Pd5 Si2 Y2 in P4/mmm, point defect Bi$_{Si}$, 1 in 8 by HSE12s -> D(E) averaged from about 0.4 eV below to about 0.4 eV above E$_F$ 0.265 states/eV per atom
ordered Ba$_{0.5}$Sr$_{1.5}$Zn in C2/m by HSE06 (remark: doubtful: it includes the strain energy of another functional's geometry) -> heat of formation -0.10 eV atom⁻¹
Ba3Ru2BiO9 in P-3m1, neutral O vacancy (next to 2 Ru), 30-atom cell, from the pure elements by MACE-MPA-0 (machine-learned potential) -> defect formation enthalpy ΔH$_f$ 3.30 eV
Al7 Cu1 in P1, neutral point defect V$_{Cu}$, 32-atom cell by r2SCAN -> mean outward relaxation of the nearest neighbours around the defect -0.002 Å, maximum host-atom displacement 0.069 Å
Ge1 La2 Si1 Zn2 in C222$_1$ by HSE06 (remark: doubtful: the cells may differ in a second way, such as a distortion that only some of them made, so their differences needn't come from the stated change) -> mixing energy relative to LaZnSi and LaZnGe in the I$\bar{4}$m2 structure 0.541 meV atom⁻¹
CaLaPdAu in F-43m by PBEsol -> V/N 23.4 Å³ per atom
Bi1 In1 Mg2 (100) surface in Pmmn, 8.0 Å film by LDA (remark: doubtful) -> D(E) averaged from about 0.2 eV below to about 0.2 eV above E$_F$ 0.409 states/eV per atom
D022 NbAl3 in I4/mmm, Fe substituting for Al (site 2 of 2), 1 in 27 by HSE06 -> energy of substitution 1.23 eV
Al2 Nb1 Ni1 Ru2 (010) surface in Amm2, 8.4 Å film by vdW-DF3-opt1 -> E$_{vac}$ − E$_F$ 4.81 eV
Al4 Ta1 Ti1 in Cmcm by PBEsol -> D(E) averaged from about 0.4 eV below to about 0.4 eV above E$_F$ 0.448 states/eV per atom, G$_H$ 86.41 GPa, polycrystalline Young's modulus (Hill) 212.2 GPa, Poisson's ratio (Voigt–Reuss–Hill average) 0.228, longitudinal sound speed in the polycrystalline material 6.419 km s⁻¹, polycrystalline transverse sound velocity 3.811 km s⁻¹
Ag1 Sn1 Y2 in P4/mmm, point defect Au$_{Ag}$, 1 in 8 by PBEsol -> energy of substitution -0.85 eV
Nb1 Rh3 Ti2 (110) surface in P4/mmm, 8.2 Å film by PET-MAD-S 1.6 (machine-learned potential) -> surface energy 2.12 J/m²
Mg2RhSi in P63/mmc, neutral Mg vacancy, 32-atom cell, from the pure elements by r2SCAN+D3(BJ)-ATM -> defect formation enthalpy ΔH$_f$ 1.13 eV
Cs1 Cu1 S1 in Cmcm by HSE06 -> calculated largest E$_g$ near the Fermi energy 2.793 eV, calculated highest occupied to lowest unoccupied eigenvalue gap 2.793 eV
SrAu2SnS4 in I222 by PBEsol+D3(BJ) -> electron effective mass 0.41 m_0
Ag7 Cu2 (100) surface in P$\bar{1}$, 14.4 Å film by HISS (remark: doubtful: it includes the strain energy of another functional's geometry) -> surface energy 1.04 J/m²